Computed values

(110) MgAuSb surface (F-43m), 13.7 Å thin film by r2SCAN+D3(BJ) → surface energy 0.90 J m⁻²